DFT results

crystal & space group & system & functional & calculated bandgap energy [eV] \\
\hline
Pt3S3TeSe2 & Cm & +0.8% biaxial strain parallel to (001) & r2SCAN & 0.00 \\
NbNi2 & Fd-3m & - & r²SCAN+SOC & 0.00 \\
HfTiCu & P4/nmm & +1.5% biaxial strain in the (110) plane & HSE06 & 0.00 \\
Y3InN2 & P63/mmc & at 8 gigapascals & r2SCAN & 0.00 \\